DFT results

Si-H bond cleavage in Si(GeH3)2(SiH3)-H (SiGe cluster model) by aqueous HF, with 3 extra explicit water molecules and 1 M etchant, via an associative route
functional: LC-ωPBE-D3(BJ)/SMD//B3LYP-D4
remark: this method missed its lab check; in ωB97M-V/SMD it lies below a neighboring minimum, so is no barrier from that side
ΔG_TS1 vs. isolated reactants (Si–F bond making plus 2 H transfers, T = 25 °C): 85.1 kJ/mol

Si-N bond scission by aqueous NH3 in SiF3-NHSiH3 (a model cluster for Si3N4), with 3 extra explicit water molecules and 1 M etchant, via an associative route
functional: r2SCAN-D4/SMD//B3LYP-D4
remark: this method missed its lab check; no saddle was found, so a constrained structure stands in for it; in ωB97M-V/SMD it lies below a neighboring minimum, so is no barrier from that side
activation free energy ΔG‡ from the isolated reactants to TS1 at 25 °C (H transfer with formation of the Si-O bond): 25.7 kJ/mol

reaction of HF with GeH(SiH3)F–SiH3 (model compound for SiGe) that cleaves the Ge–Si linkage in aqueous solution, with 3 extra explicit water molecules and 1 M etchant, via an associative route
functional: LC-ωPBE-D3(BJ)/SMD//B3LYP-D4
remark: this method missed its lab check; in ωB97M-V/SMD it lies below a neighboring minimum, so is no barrier from that side
ΔG_TS1 vs. isolated reactants (Ge–F bond making plus 2 H transfers, T = 25 °C): 35.8 kJ/mol

the aqueous cleavage of the Si-Si bond of SiH2(OH)-SiH2BH3⁻ (a cluster model of boron-doped silicon) by HF2⁻, 3 further explicit waters, etchant at 1 mol/L, associative path
functional: r2SCAN-D4/SMD//B3LYP-D4
remark: this method missed its lab check; no saddle was found, so a constrained structure stands in for it; continuum solvation is poor at so high a charge
Gibbs free energy of the first transition state (Si-F bond formation) relative to the separated reactants at 25 °C: 55.9 kJ/mol

the aqueous oxidation of the Si-H bond of SiHF2-H by HO2⁻, 3 further explicit waters, etchant at 1 mol/L, multistep oxidation
functional: r2SCAN-D4/SMD//B3LYP-D4
remark: this method missed its lab check; no saddle was found, so a constrained structure stands in for it
activation free energy ΔG‡ from the isolated reactants to TS1 at 25 °C (H transfer with formation of the Si-O bond): 20.1 kJ/mol

cleavage of the Ge–O bond by H2O2 (O–O bond retained) in water for the Ge(OH)3-OGe(OH)3 cluster model of GeO2, with 3 extra explicit water molecules and 1 M etchant, via an associative route
functional: ωB97M-V/C-PCM//B3LYP-D4
remark: this method missed its lab check; in ωB97M-V/SMD it lies below a neighboring minimum, so is no barrier from that side
activation free energy ΔG‡ from the isolated reactants to TS1 at 25 °C (H transfer with formation of the Ge-O bond): 38.8 kJ/mol
G(TS2) − G(separated reactants) for H transfer at 25 °C: 43.9 kJ/mol

aqueous-phase reaction of water with SiH2(OH)–OSiH3 (hydrogen silsesquioxane cluster model) that breaks the Si–O bond, neat H₂O, associative path, 3 added explicit H₂O
functional: PBE0-D3(BJ)/SMD//B3LYP-D4
remark: this method missed its lab check; in ωB97M-V/SMD it lies below a neighboring minimum, so is no barrier from that side
ΔG_TS1 vs. isolated reactants (Si–O bond making plus 2 H transfers, T = 25 °C): 69.7 kJ/mol
ΔG_TS2 (Si-O breaking + H transfer, T = 25 °C, relative to the free reactants): 70.6 kJ/mol

reaction of the F⁻ anion with Si(OH)3–NHSi(CH3)3 (model compound for SiCN) that cleaves the Si–N linkage in water, with 3 extra explicit water molecules and 1 M etchant, via an associative route
functional: r2SCAN-D4/SMD//B3LYP-D4
remark: this method missed its lab check; in ωB97M-V/SMD it lies below a neighboring minimum, so is no barrier from that side
Gibbs free energy of the first transition state (Si-F bond formation) relative to the separated reactants at 25 °C: 38.0 kJ/mol